Within r2SCAN, the (102) face of Ti3Cu (P4/mmm) is found to have a work function of 4.32 eV.
Within r2SCAN, the (31-1) face of Hf4BN2 (C2/m) (slab: large) is found to have an E_ad of S using r²SCAN of -3.84 eV.
Within HSE06, Gd8Lu7IrO24 (P-1) is found to have an enthalpy of formation of -3.37 eV per atom.
AgHg2GaSe4 (I-42m) was studied in HSE06, where its computed E_g (direct) equals 0.59 eV.
Within r2SCAN, Be2Si2As3P (C2) is found to have an ε_elec from r2SCAN of 9.41.
Hf4N5 (I4/m) was studied in LDA, where its volumetric mass density equals 11.99 g cm⁻³, its E_hull (compound itself excluded from the hull) equals 31 meV per atom and its Fermi-level density of states equals 0.16 per eV per atom.
Within r2SCAN+U, the (01-12) face of CaTiMo(AsO4)3 (R3c) is found to have a surface energy σ of 0.62 J/m².
Within r2SCAN+rVV10, TiTaMo (C2/m) is found to have a total magnetic moment per atom of 0.00 μ_B/atom.
A Na interstitial (Na_{i}) in Pb2Ti3O8 (C2/m) was studied in the study of a defect in HSE06 (with r2SCAN+rVV10's lattice and size correction), where its donor level below the CBM (HSE06) equals 0.40 eV and its deepest defect level from the nearest band edge (HSE06) equals 0.40 eV.
AgCd2InS4 (Pmn21) was studied in derived from a search for surface states (r2SCAN), where its fraction of the bulk semilocal band gap retained at the surface equals 95 %.
The (101) face of Ta2Ge (Pnma) was studied in r2SCAN, where its work function equals 4.24 eV.
Within G0W0@r2SCAN (with r2SCAN's spin-orbit coupling added), Hg2Cd2ZnTe5 (I-4m2) is found to have a computed minimum direct band gap (G0W0+SOC) of 0.64 eV and a computed energy of the minimum direct gap above E_g in G₀W₀ with SO coupling of 0.00 eV.
RbAgZrS3 (Cmc21) was studied in r2SCAN, where its total magnetic moment per atom equals 0.00 μ_B/atom.
Within r2SCAN, GaHf3N2 (P63/mmc) is found to have an enthalpy of formation of -1.46 eV per atom.
KRh2As2 (I4/mmm) was studied in r2SCAN, where its total magnetic moment per atom equals 0.00 μ_B/atom.
Within r2SCAN, trirutile Fe2TeO6 is found to have an enthalpy of formation of -1.43 eV per atom.